- GeBi2Se4 (R3m), Sb_Ge, substitution level 1/4: rev-vdW-DF2 computed largest eigenvalue gap in the neighborhood of the Fermi level 0.288 eV, computed E_LUMO − E_HOMO 0.000 eV